DFT results

compound & space group & functional & net magnetization [μB/atom] \\
\hline
FeAl & P213 & revTPSS & 0.93 \\
ordered Ba0.5Sr0.5MnO3 & P63/mmc & r2SCAN+U & 0.00 \\
Si5C2N4 & P31m & DFT-HSE06 & 0.00 \\
PdPtSe2 & Pmmm & vdW-DF-cx & 0.00 \\